Calculated properties

orthorhombic CeCo2Ni3 in Cmmm, no. 65 by r²SCAN -> density ρ 8.88 g/cm3, formation energy with respect to competing phases 77 meV per atom, cohesive energy (E_coh) 4.71 eV atom⁻¹, DOS at E_F 1.01 per eV per atom
rhombohedral Cs4Mn3V4O15 in R-3, no. 148 by r2SCAN+U -> density ρ 3.72 g/cm3, formation energy with respect to competing phases 38 meV per atom